Calculated properties

dissociative electron attachment to gas-phase CHFClBr yielding CFClBr⁻ + H was studied in B2GP-PLYP-D3(BJ)//ωB97X-D3(BJ) (remark: not checked against measurements), where its thermochemical threshold at 0 K equals 1.90 eV.
dissociative electron attachment to gas-phase CHF₂CF₂ producing CHF₂⁻ and CF₂ (parent molecule: 1,1,2,2-tetrafluoroethyl radical) was studied in CCSD(T)//ωB97X-D3(BJ) (remark: not checked against measurements), where its thermochemical threshold at 0 K equals 1.56 eV.
the gas-phase dissociative ionization e⁻ + SiF2(NEtMe) → SiF(NEtMe) + F⁺ + 2 e⁻ was studied in B2GP-PLYP-D3(BJ)//ωB97X-D3(BJ) (remark: not checked against measurements), where its thermochemical threshold at 0 K equals 21.85 eV.
Within CCSD(T)//ωB97X-D3(BJ), dissociative electron attachment to gas-phase MoO₂(NH₂)₂ yielding MoO(NH₂)₂⁻ + O (remark: not checked against measurements; some of this molecule's thresholds have a large triples correction) is found to have a thermochemical threshold at 0 K of 5.78 eV.
the gas-phase dissociative ionization e⁻ + InMe3(NH3) → InMe3 + NH3⁺ + 2 e⁻ was studied in ωB97M-V//ωB97X-D3(BJ) (remark: not checked against measurements), where its thermochemical threshold at 0 K equals 10.75 eV.
the gas-phase dissociative ionization e⁻ + SiF3(dmae) → SiF3⁺ + dmae + 2 e⁻ (dmae: 2-dimethylaminoethoxo) was studied in ωB97M-V//ωB97X-D3(BJ) (remark: not checked against measurements), where its thermochemical threshold at 0 K equals 14.65 eV.
Within PBE0-D3(BJ)//ωB97X-D3(BJ), the gas-phase dissociative electron attachment e⁻ + GaCl2(OPh) → GaCl(OPh)⁻ + Cl (remark: not checked against measurements) is found to have a thermochemical threshold at 0 K of 1.09 eV.
Within PBE0-D3(BJ)//ωB97X-D3(BJ), the gas-phase dissociative electron attachment e⁻ + NiCl2(OMe2) → NiCl2⁻ + Me2O (remark: not checked against measurements) is found to have a thermochemical threshold at 0 K of -1.98 eV.
the gas-phase dissociative ionization e⁻ + GaMe2(NMe3) → GaMe2 + NMe3⁺ + 2 e⁻ was studied in ωB97M-V//ωB97X-D3(BJ) (remark: not checked against measurements), where its thermochemical threshold at 0 K equals 8.45 eV.
the gas-phase ion-pair formation e⁻ + InCl3(NMe3) → InCl2(NMe3)⁺ + Cl⁻ + e⁻ was studied in r2SCAN-D4//ωB97X-D3(BJ) (remark: not checked against measurements), where its thermochemical threshold at 0 K equals 7.23 eV.
Within ωB97M-V//ωB97X-D3(BJ), the gas-phase dissociative electron attachment e⁻ + Cu(OH)(dmap) → Cu(dmap)⁻ + OH (dmap: 1-dimethylamino-2-propoxo) (remark: not checked against measurements) is found to have a thermochemical threshold at 0 K of 2.91 eV.
the gas-phase dissociative ionization e⁻ + Zn(dmae)2 → Zn(dmae) + dmae⁺ (rearranged) + 2 e⁻ (dmae: 2-dimethylaminoethoxo) was studied in ωB97M-V//ωB97X-D3(BJ) (remark: not checked against measurements), where its thermochemical threshold at 0 K equals 9.11 eV.
the gas-phase dissociative electron attachment e⁻ + ZnEt(iPr) → ZnEt⁻ + iPr was studied in PBE0-D3(BJ)//ωB97X-D3(BJ) (remark: not checked against measurements), where its thermochemical threshold at 0 K equals 1.72 eV.
the reaction RuCl₂(CO)₃(g) + e⁻ → RuCl(CO)₃⁺(g) + Cl⁻(g) + e⁻ was studied in B2GP-PLYP-D3(BJ)//ωB97X-D3(BJ) (remark: not checked against measurements), where its thermochemical threshold at 0 K equals 7.56 eV.
Within ωB97M-V//ωB97X-D3(BJ), the gas-phase dissociative ionization e⁻ + GaMe2(NEt2) → GaMe2 + NEt2⁺ (rearranged) + 2 e⁻ (remark: not checked against measurements) is found to have a thermochemical threshold at 0 K of 8.45 eV.
Within ωB97M-V//ωB97X-D3(BJ), the gas-phase ion-pair formation e⁻ + Zn(OH)2 → Zn(OH)⁺ + OH⁻ + e⁻ (remark: not checked against measurements) is found to have a thermochemical threshold at 0 K of 11.13 eV.
Within B2GP-PLYP-D3(BJ)//ωB97X-D3(BJ), the gas-phase dissociative ionization e⁻ + ScCl2(OEt) → ScCl(OEt) + Cl⁺ + 2 e⁻ (remark: not checked against measurements) is found to have a thermochemical threshold at 0 K of 18.16 eV.
Within PBE0-D3(BJ)//ωB97X-D3(BJ), the gas-phase ion-pair formation e⁻ + HfEt(NMe2)3 → Hf(NMe2)3⁺ + C2H5⁻ + e⁻ (remark: not checked against measurements) is found to have a thermochemical threshold at 0 K of 8.72 eV.
Within r2SCAN-D4//ωB97X-D3(BJ), the gas-phase dissociative ionization e⁻ + SiF3(NEtMe) → SiF3⁺ + NEtMe + 2 e⁻ (remark: not checked against measurements) is found to have a thermochemical threshold at 0 K of 13.40 eV.
the gas-phase dissociative electron attachment e⁻ + Nb(O)Me → NbO + CH3⁻ was studied in r2SCAN-D4//ωB97X-D3(BJ) (remark: not checked against measurements), where its thermochemical threshold at 0 K equals 2.58 eV.
the gas-phase dissociative ionization e⁻ + AuCl(N2) → Au(N2) + Cl⁺ + 2 e⁻ was studied in ωB97M-V//ωB97X-D3(BJ) (remark: not checked against measurements; a ligand is only loosely held, with no true bond), where its thermochemical threshold at 0 K equals 17.02 eV.
the gas-phase dissociative electron attachment e⁻ + EtNH2 → CH3CHNH2 + H⁻ (parent molecule: ethylamine) was studied in PBE0-D3(BJ)//ωB97X-D3(BJ) (remark: not checked against measurements), where its thermochemical threshold at 0 K equals 3.10 eV.
Within PBE0-D3(BJ)//ωB97X-D3(BJ), the gas-phase dissociative ionization e⁻ + CrO2HEt → Cr(O)HEt + O⁺ + 2 e⁻ (remark: not checked against measurements; the double hybrid and the other functionals disagree) is found to have a thermochemical threshold at 0 K of 18.67 eV.
dissociative electron attachment to gas-phase FeBr₂(CO) producing FeBr₂⁻ and CO was studied in B2GP-PLYP-D3(BJ)//ωB97X-D3(BJ) (remark: not checked against measurements; spin-contaminated), where its thermochemical threshold at 0 K equals -1.59 eV.
formation of a rearranged SnOBr⁺ ion via e⁻ + SnOBr₂ → SnOBr⁺ + Br + 2e⁻ in the gas phase was studied in PBE0-D3(BJ)//ωB97X-D3(BJ) (remark: not checked against measurements), where its thermochemical threshold at 0 K equals 10.66 eV.
the gas-phase dissociative electron attachment e⁻ + RhCp(CO)(NMe3) → RhCp(NMe3)⁻ + CO was studied in B2GP-PLYP-D3(BJ)//ωB97X-D3(BJ) (remark: not checked against measurements; the double hybrid and the other functionals disagree; a ground state's spin is unsure; spin-contaminated; an electronic state is unsure), where its thermochemical threshold at 0 K equals 3.13 eV.
Within r2SCAN-D4//ωB97X-D3(BJ), the electron-induced heterolytic dissociation RhCl(PF₃)₂ → RhCl(PF₃)⁻ + PF₃⁺ in the gas phase (remark: not checked against measurements) is found to have a thermochemical threshold at 0 K of 10.30 eV.
the gas-phase ion-pair formation e⁻ + In(Me-amd) → In⁺ + Me-amd⁻ + e⁻ (Me-amd: N,N'-dimethylacetamidinato) was studied in B2GP-PLYP-D3(BJ)//ωB97X-D3(BJ) (remark: not checked against measurements), where its thermochemical threshold at 0 K equals 7.38 eV.
the gas-phase dissociative ionization e⁻ + Me2NNH2 → CH3N(CH2)NH2⁺ + H + 2 e⁻ (parent molecule: 1,1-dimethylhydrazine) was studied in ωB97M-V//ωB97X-D3(BJ), where its thermochemical threshold at 0 K equals 9.51 eV.
Within PBE0-D3(BJ)//ωB97X-D3(BJ), dissociative electron attachment to gas-phase ReO₃F yielding ReO₂F⁻ + O (remark: not checked against measurements) is found to have a thermochemical threshold at 0 K of 3.74 eV.
the gas-phase dissociative electron attachment e⁻ + MoMe → Mo + CH3⁻ was studied in PBE0-D3(BJ)//ωB97X-D3(BJ) (remark: not checked against measurements), where its thermochemical threshold at 0 K equals 2.12 eV.
Within ωB97M-V//ωB97X-D3(BJ), dissociative electron attachment to gas-phase Co(CO)(NO)(PH₃) producing Co(CO)(NO)⁻ and PH₃ (remark: not checked against measurements; spin-contaminated) is found to have a thermochemical threshold at 0 K of -0.44 eV.